Simulation summary

Q: What does r2SCAN+U give for Na2NiMnO4 (sodium nickel manganese oxide) [No. 10]?
A: The density of states effective mass for electrons is 2.6 m₀, the effective conduction band density of states (300 K) is 1e+20 per cm³, the ΔE to next CB (same spin) is 0.96 eV, the energy offset to the CBM of the other spin channel is 0.91 eV, the hole mass is 1.4 m₀ and the valence band DOS mass is 1.8 m₀.

Task: estimate the DFT-r2SCAN result for K3TcO3 (potassium technetium oxide) [No. 63].
Answer: density of states effective mass for electrons 9.4 m₀, effective conduction band density of states (300 K) 7.3e+20 per cm³, ΔE to next CB (same spin) 0.13 eV, hole mass 33 m₀, valence band DOS mass 18 m₀ and Nv at 300 K 1.9e+21 per cm³

Q: What does DFT-r2SCAN give for Cs3Sm(PO4)2 [P-3m1]?
A: The density of states effective mass for electrons is 0.65 m₀, the effective conduction band density of states (300 K) is 1.3e+19 per cm³, the energy separation to the next conduction band is 0.43 eV, the hole mass is 7.1 m₀, the valence band DOS mass is 14 m₀ and the Nv at 300 K is 1.3e+21 per cm³.

Q: What does DFT-r2SCAN give for Be2 H1 P1 [No. 6]?
A: The density of states effective mass for electrons is 1.2 m₀, the effective conduction band density of states (300 K) is 3.2e+19 per cm³, the energy separation to the next conduction band is 0.27 eV, the hole mass is 0.60 m₀, the valence band DOS mass is 0.98 m₀ and the Nv at 300 K is 2.4e+19 per cm³.

Q: What does DFT-r2SCAN give for AgBiO2 (silver bismuth oxide) [No. 12]?
A: The density of states effective mass for electrons is 0.54 m₀, the effective conduction band density of states (300 K) is 1e+19 per cm³, the energy separation to the next conduction band is 1.09 eV, the hole mass is 2.5 m₀, the valence band DOS mass is 4.4 m₀ and the Nv at 300 K is 2.4e+20 per cm³.

Q: What does r2SCAN+rVV10 give for ordered BaTe0.2S0.8 [No. 12]?
A: The density of states effective mass for electrons is 1.0 m₀, the effective conduction band density of states (300 K) is 2.7e+19 per cm³, the energy separation to the next conduction band is 0.92 eV, the hole mass is 1.0 m₀, the valence band DOS mass is 1.5 m₀ and the Nv at 300 K is 4.4e+19 per cm³.

Q: What does r2SCAN+rVV10 give for KYPaS4 (potassium yttrium protactinium sulfide) [No. 74]?
A: The density of states effective mass for electrons is 1.3 m₀, the effective conduction band density of states (300 K) is 3.6e+19 per cm³, the ΔE to next CB (same spin) is 0.00 eV, the energy offset to the CBM of the other spin channel is 0.18 eV, the hole mass is 27 m₀ and the valence band DOS mass is 8.0 m₀.

Task: estimate the r2SCAN+U result for CsBe2TiF8 [P-1].
Answer: density of states effective mass for electrons 23 m₀, effective conduction band density of states (300 K) 2.7e+21 per cm³, ΔE to next CB (same spin) 0.02 eV, energy offset to the CBM of the other spin channel 0.67 eV, valence band DOS mass 26 m₀ and Nv at 300 K 3.3e+21 per cm³

Task: estimate the r2SCAN+U result for Ac2CoMnO6 (actinium cobalt manganese oxide) [No. 225].
Answer: density of states effective mass for electrons 1.1 m₀, effective conduction band density of states (300 K) 2.9e+19 per cm³, ΔE to next CB (same spin) 1.75 eV, energy offset to the CBM of the other spin channel 0.82 eV, hole mass 0.61 m₀ and valence band DOS mass 2.9 m₀

Task: estimate the DFT-r2SCAN result for RaPdPoO6 [P312].
Answer: density of states effective mass for electrons 1.9 m₀, effective conduction band density of states (300 K) 6.6e+19 per cm³, energy separation to the next conduction band 0.65 eV, hole mass 6.8 m₀, valence band DOS mass 13 m₀ and Nv at 300 K 1.1e+21 per cm³

Q: What does DFT-r2SCAN give for Ag3Cd2RuO6 [C2/m]?
A: The density of states effective mass for electrons is 1.6 m₀, the effective conduction band density of states (300 K) is 5.3e+19 per cm³, the ΔE to next CB (same spin) is 0.26 eV, the hole mass is 2.3 m₀, the valence band DOS mass is 9.0 m₀ and the Nv at 300 K is 6.7e+20 per cm³.

Q: What does DFT-r2SCAN give for Tl3Cd2F7 (thallium cadmium fluoride) [No. 139]?
A: The density of states effective mass for electrons is 2.7 m₀, the effective conduction band density of states (300 K) is 1.1e+20 per cm³, the energy separation to the next conduction band is 0.16 eV, the hole mass is 2.7 m₀, the valence band DOS mass is 6.7 m₀ and the Nv at 300 K is 4.3e+20 per cm³.

Task: estimate the DFT-r2SCAN result for Gd3Cu3Sb4 (gadolinium copper antimonide) [No. 220].
Answer: density of states effective mass for electrons 0.23 m₀, effective conduction band density of states (300 K) 2.8e+18 per cm³, ΔE to next CB (same spin) 0.00 eV, energy offset to the CBM of the other spin channel 0.08 eV, hole mass 0.64 m₀ and valence band DOS mass 1.2 m₀

Task: estimate the r2SCAN+rVV10 result for RaBiO2Br [Cmcm].
Answer: density of states effective mass for electrons 1.2 m₀, effective conduction band density of states (300 K) 3.2e+19 per cm³, energy separation to the next conduction band 0.59 eV, hole mass 2.8 m₀, valence band DOS mass 5.8 m₀ and Nv at 300 K 3.5e+20 per cm³

Task: estimate the DFT-r2SCAN result for zinc tantalate [No. 12].
Answer: density of states effective mass for electrons 3.3 m₀, effective conduction band density of states (300 K) 1.5e+20 per cm³, energy separation to the next conduction band 0.08 eV, hole mass 2.0 m₀, valence band DOS mass 4.5 m₀ and Nv at 300 K 2.4e+20 per cm³

Q: What does DFT-r2SCAN give for C4 Ca3 Cd1 O12 [No. 155]?
A: The density of states effective mass for electrons is 0.89 m₀, the effective conduction band density of states (300 K) is 2.1e+19 per cm³, the energy separation to the next conduction band is 1.96 eV, the hole mass is 14 m₀, the valence band DOS mass is 14 m₀ and the Nv at 300 K is 1.4e+21 per cm³.